DFT results

According to r2SCAN, Nb2TaMo3 in P2/m has a computed bandgap energy of 0.00 eV. According to r2SCAN+SOC, AcSBr in P4/nmm (-2.4% uniaxial strain along [001]) has a computed direct band gap of 3.821 eV. At the optPBE-vdW level, BaNb2F6 in P-31m shows a computed bandgap energy of 0.15 eV. According to r2SCAN, Cu3Au-type Pt3Pb has a density of 19.19 g/cm3, a mean nearest-neighbour (NN) spacing of 2.894 angstrom, a lattice parameter a of 4.093 angstrom and an average nearest-neighbor distance at the 12-coordinate Pb site of 2.894 angstrom. Experimentally, Pt3Pb (Pm-3m) has a = 4.05 Å (AuCu3 I type (L1_2)). According to r2SCAN+D3(BJ), LaFBrI in R3m (remark: without LO-TO splitting) has a highest optical phonon frequency at Γ of 287 cm⁻¹. According to r2SCAN, TaPdS2 in P-6m2 has an E_f of -0.89 eV/atom. According to r2SCAN-L, CsSiS3 in P-1 has a mean atomic volume of 28.0 Å³ per atom. At the HSE06 level, ZnCd3SeTe3 in R3m shows a computed bandgap energy of 0.98 eV.